Calculations on Nb$_{2}$PtZn$_{3}$ in No. 194 with r2SCAN yield an average volume per atom of 15 Å^3/atom.

Calculations on Br$_{2}$ClPbTl in No. 63 with r2SCAN+rVV10 yield an effective hole mass parallel to a of 0.75 m0, a m$_{h}$* (∥ c) of 0.91 m0 and an effective hole mass parallel to b of 1.0 m0.

Calculations on MgFe2B6 in Immm with r2SCAN yield a formation enthalpy of -0.2 eV per atom.

Calculations on BiF$_{6}$Zn in No. 148 with r2SCAN yield a ħω_p of 2.09 eV, a root-mean-square Fermi velocity of 3.08 ×10⁵ m/s, an electrical resistivity times electron MFP of 35.0 ×10⁻¹⁶ Ω m², a minimum unscreened plasma frequency of 1.95 eV, a Drude plasma energy (maximum over directions) of 2.35 eV and a resistivity × MFP along the best axis of 28.4 ×10⁻¹⁶ Ω m².

Calculations on AuCsPS$_{2}$Se in No. 12 with r2SCAN+rVV10 yield an electron effective mass along the b axis of 0.27 m0, an electron effective mass along a direction 10° from [001] of 0.45 m0 and a conduction-band effective mass 10° off the bc-plane normal of 1.6 m0.

Calculations on Au$_{4}$Si$_{4}$Sr$_{3}$ in No. 71 with r2SCAN yield a shear modulus μ of 35.8 GPa, an E-modulus of 93.4 GPa, a Poisson's coefficient ν of 0.30, a calculated density of 7.89 g/cm3, a bulk modulus of elasticity of 76.7 GPa and a Ranganathan–Ostoja-Starzewski anisotropy index of 0.22.

Calculations on CrNbO$_{4}$ in No. 60 with r2SCAN+U yield a distance between the nearest niobium and oxygen atoms of 1.88 Å and a distance between the nearest chromium and oxygen atoms of 1.97 Å.

With r2SCAN, we obtain for BiGa$_{4}$Sn in No. 216 a reflectivity (450 nm) of 90 %, a reflectivity (550 nm) of 90 %, a reflectivity (633 nm) of 90 % and a reflectivity (650 nm) of 90 %.

Calculations on AcCl$_{8}$MnTl$_{2}$ in No. 2 with r2SCAN+U+rVV10 yield a magnetic moment per atom of 0.0 μB per atom.

Calculations on C$_{6}$MoTi$_{5}$ in No. 12 with r2SCAN yield an interband ε$_{2}$ at 0.5 eV of 30, an interband ε$_{2}$ at 0.75 eV of 28, an interband ε$_{2}$ at 1 eV of 15, an interband ε$_{2}$ at 1.25 eV of 12, an interband ε$_{2}$ at 1.5 eV of 11 and an interband ε$_{2}$ at 2 eV of 15.

Calculations on CsF$_{6}$InTl$_{2}$ in No. 166 with r2SCAN yield a formation enthalpy of -2.5 eV per atom.

With r2SCAN, we obtain for Cu$_{4}$Ge$_{2}$La$_{3}$Sn$_{2}$ in No. 71 an average imaginary part of the interband relative permittivity (800–2500 nm) of 19.